| crystal | space group | case | method | remark | result |
|---|---|---|---|---|---|
| La3In2Ga | P-3m1 | - | DFT-PBEsol | - | elastic stiffness coefficient c33 111.7 GPa; elastic stiffness coefficient c44 20.54 GPa; orientationally averaged unscreened plasma frequency 3.099 eV; basal-plane Drude plasma energy ħω_p 3.038 eV; Drude ħω_p (c-axis component) 3.218 eV; ⟨ρλ⟩ (orientational average) 28.60 10⁻¹⁶ Ω m² |
| NbSnSeTe3 | P3m1 | - | hybrid DFT (HSE06) | doubtful: it includes the strain energy of another functional's geometry | E_f -0.28 eV/atom |
| SrPt3Tl2 | P6/mmm | - | hybrid DFT (HSE06) | - | lowest zone-center optical phonon frequency (negative if imaginary) -55.54 1/cm |
| Ca3Sn2PbTe6 | C2/m | biaxial ε∥ = +1%, (001) plane | DFT (r2SCAN) | - | strain-induced change in total energy 1.774 meV/atom; avg. in-plane stress (+ = tension) 0.842 GPa |